Calculated properties

| crystal | system | functional | remark | result |
|---|---|---|---|---|
| sliding vdW homobilayer of InSe (0° twist, initial stacking AbbA BccB, final stacking AbbA CaaC) | compressive normal stress of 4 GPa across the layers, letters run bottom to top, capital letters denote anions | rev-vdW-DF2 | not checked against measurements | lattice constant (fixed at the lone layer's) 4.035 Å; change in the electrostatic potential step (vacuum above minus below) 27.2 mV; switchable 2D polarization (half the magnitude of the change in the vertical dipole per area) 0.120 pC/m; 2D elastic constant C11 of one layer 51.9 N/m; 2D elastic constant C12 of one layer 13.9 N/m |
| Si–O bond cleavage in the silicon oxynitride cluster model Si(NHSiH<sub>3</sub>)<sub>2</sub>(OH)-OSiH<sub>3</sub> by HF together with H<sub>3</sub>O⁺ in aqueous solution | 3 extra explicit H2O, [preassociated etchant] = 1 M, associative mechanism | ωB97M-V/SMD//B3LYP-D4 | this method missed its lab check | gas-phase electronic part of the Gibbs energy barrier at 25 °C 22.5 kJ/mol; continuum solvation part of the Gibbs energy barrier at 25 °C 19.6 kJ/mol; zero-point part of the Gibbs energy barrier at 25 °C -1.7 kJ/mol; thermal enthalpy part of the Gibbs energy barrier at 25 °C -1.4 kJ/mol; entropic (-TΔS) part of the Gibbs energy barrier at 25 °C 1.6 kJ/mol |
| Hf<sub>0.5</sub>Zr<sub>0.5</sub>O<sub>2</sub> in the antipolar Pbca structure, dual-substituted on the cation sublattice with 3.12% In and 3.12% Ta | fully relaxed, single Hf<sub>15</sub>Zr<sub>15</sub>InTaO<sub>64</sub> SQS | r2SCAN+rVV10 | - | mean Bader charge of In 2.04 e; mean Bader charge of Hf 2.73 e; mean Bader charge of Zr 2.69 e; mean Bader charge of Ta 3.04 e; mean Bader charge of O -1.35 e |
| amorphous In-Zn oxide (In:Zn = 1:3) | Zn atom (bonded to 4 O; 3.07 Å from the defect) at interstitial H (charge -1; as H on metal; nearest metals Zn at 1.7 Å, Zn at 1.7 Å, Zn at 2.9 Å, In at 2.9 Å and Zn at 3.1 Å) | DFT-r2SCAN | not checked against measurements; a learned potential made the glass; usually not the lowest form at this charge; without the cell's charged background, about 0.2 eV higher per unit of positive charge; with the core hole its sign may differ | initial-state Zn 1s binding-energy shift (relative to its element's mean in the defect-free film) -0.17 eV; initial-state Zn 1s binding-energy shift (relative to the same atom without the defect) -0.02 eV |
| the gas-phase dissociative electron attachment e⁻ + Zn(SiMe3) → Zn + SiMe3⁻ | - | PBE0-D3(BJ)//ωB97X-D3(BJ) | not checked against measurements | thermochemical threshold energy at 0 K -0.08 eV |
| amorphous phase of InGaZnO<sub>4</sub> (270 K/ps quench) | O atom (bonded to 2 Ga and 1 Zn; 2.85 Å from the defect) at interstitial H (charge +1; as a hydroxyl; nearest metals Ga at 2.4 Å, Zn at 2.6 Å, Ga at 2.6 Å, In at 2.7 Å and In at 2.7 Å) | DFT-r2SCAN | not checked against measurements; a learned potential made the glass; without the cell's charged background, about 0.2 eV higher per unit of positive charge; with the core hole its sign may differ | initial-state O 1s binding-energy shift (relative to its element's mean in the defect-free film) -0.19 eV; initial-state O 1s binding-energy shift (relative to the same atom without the defect) 0.38 eV |
| bare MgO(100) | intact adsorbed AlMe2Cl, coverage 0.71 per nm² | r2SCAN on r2SCAN+rVV10 geometries | - | shift of the vacuum level by the adsorbate (relative to the adsorbate-free surface) 0.68 eV |
| a-In-Zn-O (cation ratio In:Zn = 1:5) | Zn atom (bonded to 3 O and 1 H; to 4 O without the defect; 1.72 Å from the defect) at an O vacancy holding one H (charge +1; as H on metal; the missing O was bonded to 4 Zn; nearest metals Zn at 1.9 Å, Zn at 2.0 Å, Zn at 2.0 Å, Zn at 2.8 Å and Zn at 3.1 Å) | HSE06 on r2SCAN geometries | such values missed their lab check; a learned potential made the glass | quadrupole coupling C_Q of ⁶⁷Zn 14.4 MHz |